Simulation summary

neutral OV center in 3C-SiC under (0, 0, −2)% strain by ΔSCF r2SCAN -> zero-phonon line 1.136 eV